formula; symmetry; system; theory; remark; result
open-framework Si (Si24); -; uniaxial strain ∥ [010]: -2.4%; DFT-PBE; -; "longest distance from Si to its first shell of neighbours 2.393 Å; mean transverse strain 0.539 %"
Mn₂PAs; #187; -; SevenNet-l3i5 (machine-learned potential); without LO-TO splitting; highest zone-center phonon 304 cm-1
GeTa₂C₂Sn; #156; -1% equibiaxial strain in (0001); DFT (LDA); -; "density of states within about 0.2 eV of the Fermi level 0.505 states/eV per atom; energy relative to the unstrained cell 2.576 meV/atom; mean in-plane stress, positive in tension -2.461 GPa"
HfTiO4; I-4m2; +0.8% biaxial strain in the (001) plane; DFT (r2SCAN); -; "energy relative to the unstrained cell 1.454 meV/atom; mean in-plane stress, positive in tension 2.365 GPa"
MoNbN₂; #194; -3% equibiaxial strain in (0001); DFT-PBE; -; "density of states within about 0.2 eV of the Fermi level 0.309 states/eV per atom; energy relative to the unstrained cell 44.44 meV/atom; mean in-plane stress, positive in tension -23.62 GPa"
SnTiTeSSe₂; -; 2D slab, +0.5% equibiaxial in-plane strain; rSCAN; -; ionization potential 5.87 eV
MgSn₅O₆; #99; -; DFT (LDA); -; formation energy -1.53 eV/atom
Ti₂WHfO₈; #35; -; PET-OMat-S (machine-learned potential); -; lowest optical phonon at the zone centre (negative if imaginary) -234.0 cm⁻¹
SnSiO₄; #5; -; GW (G0W0@PBE); -; calculated smallest direct gap 4.851 eV
GeSiC₂; #160; -; DFT-PBE; -; "density 4.567 g/cm³; mean distance to the nearest neighbour 1.915 Å; lattice constant a 3.176 Å; lattice constant c 15.57 Å; mean distance from the Ge site to its 4 nearest neighbours 1.973 Å"
CuRuNb₂; #123; uniaxial strain ∥ [001]: -2%; DFT (r2SCAN); -; mean transverse strain 0.843 %
MoTi₄N₅; #166; uniaxial strain ∥ [0001]: -3%; PET-OMAD-S (machine-learned potential); -; volume 9.3 Å³/atom
fluorite-type NiSi₂; -; +1% equibiaxial strain in (110); optB88-vdW; -; "density of states within about 0.2 eV of the Fermi level 0.292 states/eV per atom; mean Fermi velocity 6.873 10⁵ m/s"
Li2NbAsO6; R-3; -; DFT-PBE; -; "density 4.672 g/cm³; mean distance to the nearest neighbour 1.899 Å; lattice constant a 5.098 Å; lattice constant c 13.16 Å; mean distance from the As site to its 6 nearest neighbours 1.858 Å"
NiPd₂PtSi₄; #6; -0.75% equibiaxial strain in (001); DFT-PBEsol; -; "lattice constant a 5.392 Å; lattice constant b 3.450 Å; lattice constant c 5.975 Å; density 8.650 g/cm³; mean distance to the nearest neighbour 2.371 Å; shortest distance from Si to its first shell of neighbours 2.342 Å"
ZnCdO₂; #156; +1.5% equibiaxial strain in (0001); DFT-PBE; -; volume 14.9 Å³/atom